Calculated properties

With TASK on r2SCAN geometries, we obtain for 3C-SiC (F-43m) with Zn on 6.25% of the Si sites (3.0×10²¹ cm⁻³) (periodic array of neutral dopants, at the undoped r2SCAN lattice, no spin-orbit coupling) (remark: not checked against measurements; its carriers are neither clearly free nor bound) a total spin moment per impurity of 0.77 Bohr magnetons, a μ(Zn) of 0.07 Bohr magnetons and a contribution of Zn's neighbours to the magnetic moment of 0.29 Bohr magnetons.
With TASK on r2SCAN geometries, we obtain for the 3C polytype of SiC (F-43m) in which vanadium substitutes for 1.56% of the silicon atoms (7.6×10²⁰ dopants per cm³) (periodic impurity array (q = 0), undoped r2SCAN latt. params., site sym. -42m, w/o SOC) (remark: not checked against measurements; another form is close in energy, and other methods may prefer it) a total spin moment per impurity of 1 Bohr magnetons, a μ(V) of 1.10 Bohr magnetons and a contribution of V's neighbours to the magnetic moment of -0.16 Bohr magnetons.